Compound	Space group	System	Method	Result
HfAu₅Al₄	P4/mmm	fixed HfIr₅Al₄ cell	HISS	N(E) within ~0.2 eV of E_F 0.316 states/eV per atom
SrIrZn	P-6m2	-	MS2	N(E) within ~0.2 eV of E_F 0.354 states/eV per atom; mean Fermi speed 6.573 10⁵ m/s